DFT results

a free-standing (100) film of 6 cation layers cut from θ (C2/m) Al2O3, indexed on a 11.8 × 2.9 × 5.6 Å cell, 2×1 cell, with 3 H2O taken up on each face per 33 Å² cell / PBEsol on r2SCAN+rVV10 geometries (remark: not checked against measurements) / E_rel (refs. bulk R-3c α phase and free H2O, 0 K) 23.7 meV per cation / energy of the crystal that it was cut from relative to the bulk α (corundum, R-3c) phase 94.7 meV per cation